Computed values

HSE06@PBE run on Y₂Si₂O₇, (110) film, ca. 11 Å thick, outermost oxygen exchanged for sulfur finished: E_vac − E_CBM = 2.07 eV
LDA run on CdSrF₄(112̄0) in #166, film 5.9 angstroms in thickness finished: E_vac − E_VBM = 6.55 eV
GGA-PBEsol run on Si₂GeC in #115 finished: unit-cell edge length a = 3.435 Å, cell parameter along the c axis = 5.099 Å, calculated density = 3.887 g/cm³, mean nearest-neighbor separation = 2.067 Å, mean separation ⟨d⟩ between germanium and its 2 closest neighbors = 2.319 Å, mean separation ⟨d⟩ between silicon and its 2 closest neighbors = 1.983 Å
r²SCAN run on NaCl-type YSe(001), film 17.1 angstroms in thickness (remark: doubtful: it includes the strain energy of another functional's geometry) finished: surface energy = 0.48 J m-2
LDA run on CoPd2Ni in P4/mmm, Cu substituting for Co, 12.5% Cu finished: density of states N(E) averaged over approximately EF ± 0.4 eV = 1.458 states/eV per atom, spin polarization near the Fermi level = -63.15 %, total spin moment per cell = 24.24 μB, maximum spin magnetic moment on a single atom = 1.968 μB
HSE06@PBE run on GeSiO₄(100) in #65, film 6.1 angstroms in thickness finished: E_vac − E_VBM = 9.59 eV
GGA-PBEsol run on HfTi₂CN₂(010) in #71, film 8.8 angstroms in thickness finished: surface energy = 1.55 J m-2
GGA-PBE run on hcp Gd in #194 finished: Fermi velocity averaged over the Fermi surface = 1.882 10⁵ m/s, maximum spin magnetic moment on a single atom = 7.009 μB; vs experiment: ordered moment 6.44 μB (single crystal, for Gd, local 4f moment by spin density integration, below saturation at unstated measurement temperature, excludes conduction electron polarization, polarized neutron diffraction)